Simulation summary

Ta7Ir6 in R-3m by DFT-r2SCAN => ħω_p 2.76 eV, r.m.s. Fermi speed 2.41 ×10⁵ m/s, product of resistivity and mean free path 16.5 ×10⁻¹⁶ Ω m², smallest principal plasma frequency 2.32 eV, max. plasma freq. 2.96 eV, ρλ product along the best axis 14.6 ×10⁻¹⁶ Ω m²
CsAgSnBr4 in P21/m by r2SCAN+rVV10 => per-atom electron population of the occupied Sn(5p) states 1.6, per-atom electron population of the occupied Br(4p) states 5.5, DOS-weighted average of E − E_VBM over occupied Br 4p states -1.92 eV
SrUO2N in I4/mcm by DFT-r2SCAN => electron effective mass for density of states calculations 3.4 mₑ, conduction band effective density of states N_c at 300 K 1.6e+20 cm⁻³, gap to the next-higher conduction band in the same spin channel 0.00 eV, energy separation to the next valence band of the same spin 0.71 eV
BaAg2In5 in Immm by DFT-r2SCAN => compression modulus 50 GPa
CsAgBr2 in P4/nmm by r2SCAN+rVV10 => G 5.3 GPa, Young's modulus (Y) 14.6 GPa, negative ratio of transverse to axial strain 0.38, density ρ 4.80 g cm⁻³, inverse volume compressibility 19.7 GPa, universal anisotropic index 7.0
K3U2NpO9 in P-3m1 by DFT-r2SCAN => mean atomic volume 15.9 Å3/atom
Rb3Ce2MgSe6 in C2/m by r2SCAN+rVV10 => net magnetization 0.00 μ_B/atom
BaTa2O6 in Pmma by DFT-r2SCAN => ⟨V_Bader⟩(Ba) 24.8 Å3, ⟨V_Bader⟩(Ta) 8.9 Å3, ⟨V_Bader⟩(O) 14.1 Å3
Cs3Pb2I2Cl5 in I4/mmm by r2SCAN+rVV10 shifted to the HSE06 gap => n_∞ 1.93, high-frequency relative permittivity 3.74, refractive index at 589 nm 2.03, birefringence in the long-wavelength limit 0.083, birefringence Δn at 589 nm 0.099, Abbe number (ν_d) 12
Y5SbSe4 in Immm by r2SCAN+rVV10 => perceptual lightness L* 51, a* (CIELAB colour) 26, CIELAB b* 3, chroma in the CIE L*a*b* colour space 26
Ra4TeI5 in Immm by r2SCAN+rVV10 => ⟨q_Bader⟩(Ra) 1.43 e, ⟨q_Bader⟩(Te) -1.57 e, ⟨q_Bader⟩(I) -0.83 e
TlCuAsCl6 in C2 by r2SCAN+rVV10 => mean atomic volume 26.3 Å3/atom